Computed values

Mg2HfO4 (space group C2/m, monoclinic), hole carriers by r²SCAN + spin-orbit coupling → thermopower S with 1e+18 carriers/cm³ at 600 K 686 uV/K, thermopower S with 1e+19 carriers/cm³ at 600 K 489 uV/K, thermopower S with 1e+20 carriers/cm³ at 600 K 298 uV/K, thermopower S with 1e+21 carriers/cm³ at 600 K 155 uV/K
sulvanite copper niobium selenide, electron transport by HSE06 + spin-orbit coupling → thermopower S with 1e+18 carriers/cm³ at 600 K -691 uV/K, thermopower S with 1e+19 carriers/cm³ at 600 K -493 uV/K, thermopower S with 1e+20 carriers/cm³ at 600 K -297 uV/K, thermopower S with 1e+21 carriers/cm³ at 600 K -118 uV/K
AgAlTeS (space group I2_12_12_1, orthorhombic), electron transport by r²SCAN + spin-orbit coupling → thermopower S with 1e+18 carriers/cm³ at 600 K -397 uV/K, thermopower S with 1e+19 carriers/cm³ at 600 K -208 uV/K, thermopower S with 1e+20 carriers/cm³ at 600 K -71 uV/K
cubic titanium(IV) pyrophosphate (space group Pa-3, cubic), hole carriers by r²SCAN + spin-orbit coupling (remark: The holes are so heavy that they may hop rather than move in bands, which the calculation assumes) → thermopower S with 1e+18 carriers/cm³ at 600 K 836 uV/K, thermopower S with 1e+19 carriers/cm³ at 600 K 638 uV/K, thermopower S with 1e+20 carriers/cm³ at 600 K 440 uV/K, thermopower S with 1e+21 carriers/cm³ at 600 K 240 uV/K
Zn5SeS4 (space group I-4m2), holes by HSE06 + spin-orbit coupling → thermopower S with 1e+18 carriers/cm³ at 600 K 646 uV/K, thermopower S with 1e+19 carriers/cm³ at 600 K 450 uV/K, thermopower S with 1e+20 carriers/cm³ at 600 K 265 uV/K, thermopower S with 1e+21 carriers/cm³ at 600 K 116 uV/K
Na4MgSi2Se6 (space group C2), electrons by r²SCAN + spin-orbit coupling → thermopower S with 1e+18 carriers/cm³ at 600 K -659 uV/K, thermopower S with 1e+19 carriers/cm³ at 600 K -461 uV/K, thermopower S with 1e+20 carriers/cm³ at 600 K -270 uV/K, thermopower S with 1e+21 carriers/cm³ at 600 K -104 uV/K
C6H4CuN5 (space group P-1, triclinic), electron transport by HSE06 + spin-orbit coupling (remark: The electrons are so heavy that they may hop rather than move in bands, which the calculation assumes) → thermopower S with 1e+18 carriers/cm³ at 600 K -770 uV/K, thermopower S with 1e+19 carriers/cm³ at 600 K -571 uV/K, thermopower S with 1e+20 carriers/cm³ at 600 K -373 uV/K, thermopower S with 1e+21 carriers/cm³ at 600 K -174 uV/K
Ba4Hf3S10 (space group I4/mmm, tetragonal), electron transport by HSE06 + spin-orbit coupling → thermopower S with 1e+18 carriers/cm³ at 600 K -498 uV/K, thermopower S with 1e+19 carriers/cm³ at 600 K -301 uV/K, thermopower S with 1e+20 carriers/cm³ at 600 K -117 uV/K
LaAg2BiO2Se2 (space group P4mm, tetragonal), hole carriers by r²SCAN + spin-orbit coupling (remark: The undoped crystal's own electrons and holes change the coefficient by 10 μV/K or more up to 10¹⁸ per cm³ at 600 K and up to 10²⁰ at 900 K, and the second set's often at heavier doping and lower temperature too. Those values, of which some even have their sign reversed, hang on the gap, and on giving electrons and holes the same relaxation time. r2SCAN usually makes a gap too narrow. HSE06 gives these bands a gap of 0.92 eV) → thermopower S with 1e+18 carriers/cm³ at 600 K 254 uV/K, thermopower S with 1e+19 carriers/cm³ at 600 K 531 uV/K, thermopower S with 1e+20 carriers/cm³ at 600 K 343 uV/K, thermopower S with 1e+21 carriers/cm³ at 600 K 154 uV/K
AgCuAl2S4 (space group I-42m, tetragonal), hole carriers by r²SCAN + spin-orbit coupling → thermopower S with 1e+18 carriers/cm³ at 600 K 728 uV/K, thermopower S with 1e+19 carriers/cm³ at 600 K 530 uV/K, thermopower S with 1e+20 carriers/cm³ at 600 K 336 uV/K, thermopower S with 1e+21 carriers/cm³ at 600 K 166 uV/K
Y4AgBiS8 (space group R3m, rhombohedral), hole carriers by HSE06 + spin-orbit coupling → thermopower S with 1e+18 carriers/cm³ at 600 K 642 uV/K, thermopower S with 1e+19 carriers/cm³ at 600 K 444 uV/K, thermopower S with 1e+20 carriers/cm³ at 600 K 247 uV/K, thermopower S with 1e+21 carriers/cm³ at 600 K 71 uV/K
NaCuZrS3 (space group Cmcm, orthorhombic), hole carriers by r²SCAN + spin-orbit coupling (remark: The undoped crystal's own electrons and holes change the coefficient by 10 μV/K or more up to 10¹⁸ per cm³ at 600 K and up to 10¹⁹ at 900 K, and the second set's often at heavier doping and lower temperature too. Those values hang on the gap, and on giving electrons and holes the same relaxation time. r2SCAN usually makes a gap too narrow. HSE06 gives these bands a gap of 1.40 eV) → thermopower S with 1e+18 carriers/cm³ at 600 K 602 uV/K, thermopower S with 1e+19 carriers/cm³ at 600 K 415 uV/K, thermopower S with 1e+20 carriers/cm³ at 600 K 218 uV/K, thermopower S with 1e+21 carriers/cm³ at 600 K 67 uV/K
yttrium pyrogermanate (Y2Ge2O7) (space group P4_32_12, tetragonal), hole carriers by r²SCAN + spin-orbit coupling (remark: The holes are so heavy that they may hop rather than move in bands, which the calculation assumes) → thermopower S with 1e+18 carriers/cm³ at 600 K 851 uV/K, thermopower S with 1e+19 carriers/cm³ at 600 K 653 uV/K, thermopower S with 1e+20 carriers/cm³ at 600 K 454 uV/K, thermopower S with 1e+21 carriers/cm³ at 600 K 257 uV/K
Mg6ZrO8 (space group Fm-3m), electrons by HSE06 + spin-orbit coupling → thermopower S with 1e+18 carriers/cm³ at 600 K -468 uV/K, thermopower S with 1e+19 carriers/cm³ at 600 K -275 uV/K, thermopower S with 1e+20 carriers/cm³ at 600 K -121 uV/K
LaI3 (space group Cmcm), holes by r²SCAN + spin-orbit coupling → thermopower S with 1e+18 carriers/cm³ at 600 K 550 uV/K, thermopower S with 1e+19 carriers/cm³ at 600 K 354 uV/K, thermopower S with 1e+20 carriers/cm³ at 600 K 173 uV/K, thermopower S with 1e+21 carriers/cm³ at 600 K 58 uV/K
Ge2ON2 (space group Cmc2_1, orthorhombic), electron transport by HSE06 + spin-orbit coupling → thermopower S with 1e+18 carriers/cm³ at 600 K -440 uV/K, thermopower S with 1e+19 carriers/cm³ at 600 K -248 uV/K, thermopower S with 1e+20 carriers/cm³ at 600 K -90 uV/K
Sr3Mo2N6 (space group Imm2, orthorhombic), hole carriers by r²SCAN + spin-orbit coupling (remark: The undoped crystal's own electrons and holes change the coefficient by 10 μV/K or more up to 10¹⁸ per cm³ at 900 K, and the second set's often at heavier doping and lower temperature too. Those values hang on the gap, and on giving electrons and holes the same relaxation time. r2SCAN usually makes a gap too narrow. HSE06 gives these bands a gap of 2.00 eV) → thermopower S with 1e+18 carriers/cm³ at 600 K 725 uV/K, thermopower S with 1e+19 carriers/cm³ at 600 K 527 uV/K, thermopower S with 1e+20 carriers/cm³ at 600 K 329 uV/K, thermopower S with 1e+21 carriers/cm³ at 600 K 139 uV/K
Li8PtO6 (space group R-3, rhombohedral), hole carriers by r²SCAN + spin-orbit coupling (remark: The holes are so heavy that they may hop rather than move in bands, which the calculation assumes) → thermopower S with 1e+18 carriers/cm³ at 600 K 824 uV/K, thermopower S with 1e+19 carriers/cm³ at 600 K 625 uV/K, thermopower S with 1e+20 carriers/cm³ at 600 K 426 uV/K, thermopower S with 1e+21 carriers/cm³ at 600 K 225 uV/K
brannerite-type MgV2O6 (space group C2/m), holes by HSE06 + spin-orbit coupling → thermopower S with 1e+18 carriers/cm³ at 600 K 786 uV/K, thermopower S with 1e+19 carriers/cm³ at 600 K 587 uV/K, thermopower S with 1e+20 carriers/cm³ at 600 K 389 uV/K, thermopower S with 1e+21 carriers/cm³ at 600 K 195 uV/K
FeSi4P4 (space group P1, triclinic), hole carriers by HSE06 + spin-orbit coupling → thermopower S with 1e+18 carriers/cm³ at 600 K 619 uV/K, thermopower S with 1e+19 carriers/cm³ at 600 K 423 uV/K, thermopower S with 1e+20 carriers/cm³ at 600 K 244 uV/K, thermopower S with 1e+21 carriers/cm³ at 600 K 127 uV/K
Li2CeP2 (space group P-3m1, trigonal), hole carriers by HSE06 + spin-orbit coupling → thermopower S with 1e+18 carriers/cm³ at 600 K 738 uV/K, thermopower S with 1e+19 carriers/cm³ at 600 K 540 uV/K, thermopower S with 1e+20 carriers/cm³ at 600 K 347 uV/K, thermopower S with 1e+21 carriers/cm³ at 600 K 186 uV/K
SnGe2F8 (space group C2/m, monoclinic), electron transport by HSE06 + spin-orbit coupling → thermopower S with 1e+18 carriers/cm³ at 600 K -703 uV/K, thermopower S with 1e+19 carriers/cm³ at 600 K -504 uV/K, thermopower S with 1e+20 carriers/cm³ at 600 K -306 uV/K, thermopower S with 1e+21 carriers/cm³ at 600 K -115 uV/K
Ge2Sb2S5 (space group P-3m1, trigonal), hole carriers by HSE06 + spin-orbit coupling → thermopower S with 1e+18 carriers/cm³ at 600 K -51 uV/K, thermopower S with 1e+19 carriers/cm³ at 600 K -41 uV/K, thermopower S with 1e+20 carriers/cm³ at 600 K 42 uV/K, thermopower S with 1e+21 carriers/cm³ at 600 K 38 uV/K
Ag2ZnSnTe3S (space group Cm, monoclinic), hole carriers by r²SCAN + spin-orbit coupling (remark: The undoped crystal's own electrons and holes change the coefficient by 10 μV/K or more up to 10¹⁹ per cm³ at 300 K, up to 10²⁰ at 600 K and up to 10²⁰ at 900 K, and the second set's often at heavier doping and lower temperature too. Those values, of which some even have their sign reversed, hang on the gap, and on giving electrons and holes the same relaxation time. r2SCAN usually makes a gap too narrow. HSE06 gives these bands a gap of 0.39 eV) → thermopower S with 1e+18 carriers/cm³ at 600 K -28 uV/K, thermopower S with 1e+19 carriers/cm³ at 600 K 55 uV/K, thermopower S with 1e+20 carriers/cm³ at 600 K 204 uV/K, thermopower S with 1e+21 carriers/cm³ at 600 K 88 uV/K
MoTeO6 (space group R-3, rhombohedral), hole carriers by HSE06 + spin-orbit coupling → thermopower S with 1e+18 carriers/cm³ at 600 K 811 uV/K, thermopower S with 1e+19 carriers/cm³ at 600 K 613 uV/K, thermopower S with 1e+20 carriers/cm³ at 600 K 415 uV/K, thermopower S with 1e+21 carriers/cm³ at 600 K 219 uV/K
lithium peroxide (Li2O2) (space group Immm, orthorhombic), electron transport by HSE06 + spin-orbit coupling → thermopower S with 1e+18 carriers/cm³ at 600 K -685 uV/K, thermopower S with 1e+19 carriers/cm³ at 600 K -487 uV/K, thermopower S with 1e+20 carriers/cm³ at 600 K -293 uV/K, thermopower S with 1e+21 carriers/cm³ at 600 K -123 uV/K
potassium fluorohafnate (K2HfF6) (space group C2/c, monoclinic), hole carriers by HSE06 + spin-orbit coupling (remark: The holes are so heavy that they may hop rather than move in bands, which the calculation assumes) → thermopower S with 1e+18 carriers/cm³ at 600 K 821 uV/K, thermopower S with 1e+19 carriers/cm³ at 600 K 622 uV/K, thermopower S with 1e+20 carriers/cm³ at 600 K 424 uV/K, thermopower S with 1e+21 carriers/cm³ at 600 K 221 uV/K
BaZn2(BO3)2 (space group P2_12_12_1, orthorhombic), hole carriers by r²SCAN + spin-orbit coupling (remark: The holes are so heavy that they may hop rather than move in bands, which the calculation assumes) → thermopower S with 1e+18 carriers/cm³ at 600 K 849 uV/K, thermopower S with 1e+19 carriers/cm³ at 600 K 651 uV/K, thermopower S with 1e+20 carriers/cm³ at 600 K 452 uV/K, thermopower S with 1e+21 carriers/cm³ at 600 K 251 uV/K
Ag2CdGeTe4 (space group I-4, tetragonal), hole carriers by r²SCAN + spin-orbit coupling (remark: The undoped crystal's own electrons and holes change the coefficient by 10 μV/K or more up to 10¹⁸ per cm³ at 300 K, up to 10¹⁹ at 600 K and up to 10²⁰ at 900 K, and the second set's often at heavier doping and lower temperature too. Those values, of which some even have their sign reversed, hang on the gap, and on giving electrons and holes the same relaxation time. r2SCAN usually makes a gap too narrow. HSE06 gives these bands a gap of 0.61 eV) → thermopower S with 1e+18 carriers/cm³ at 600 K -41 uV/K, thermopower S with 1e+19 carriers/cm³ at 600 K 296 uV/K, thermopower S with 1e+20 carriers/cm³ at 600 K 176 uV/K, thermopower S with 1e+21 carriers/cm³ at 600 K 65 uV/K
YCu3S3 (space group P-31m, trigonal), electron transport by r²SCAN + spin-orbit coupling → thermopower S with 1e+18 carriers/cm³ at 600 K -712 uV/K, thermopower S with 1e+19 carriers/cm³ at 600 K -514 uV/K, thermopower S with 1e+20 carriers/cm³ at 600 K -319 uV/K, thermopower S with 1e+21 carriers/cm³ at 600 K -145 uV/K
KAg2SbS4 (space group I-42m, tetragonal), electron transport by HSE06 + spin-orbit coupling → thermopower S with 1e+18 carriers/cm³ at 600 K -418 uV/K, thermopower S with 1e+19 carriers/cm³ at 600 K -227 uV/K, thermopower S with 1e+20 carriers/cm³ at 600 K -78 uV/K
BiCuMo2O8 (space group P1, triclinic), hole carriers by HSE06 + spin-orbit coupling → thermopower S with 1e+18 carriers/cm³ at 600 K 759 uV/K, thermopower S with 1e+19 carriers/cm³ at 600 K 560 uV/K, thermopower S with 1e+20 carriers/cm³ at 600 K 362 uV/K, thermopower S with 1e+21 carriers/cm³ at 600 K 162 uV/K